Within PBEsol, Zn2CsI5 in C2 is found to have a volume per atom of 40 Å³/atom.